| formula | symmetry | method | result |
|---|---|---|---|
| Y₃Pt₂Sn₃ | Cmcm, no. 63 | r2SCAN | density of states at the Fermi energy including spin-orbit interaction 0.29 per eV per atom |
| Fe₂NiPt | Pmmm, no. 47 | r2SCAN | density of states at the Fermi energy including spin-orbit interaction 0.61 per eV per atom; cohesive energy with SOC 4.94 eV/atom |
| Sc₂AuGa | P4/mmm, no. 123 | r2SCAN | density of states at the Fermi energy including spin-orbit interaction 0.66 per eV per atom |
| C11b HfPd₂ | - | r2SCAN | density of states at the Fermi energy including spin-orbit interaction 0.59 per eV per atom |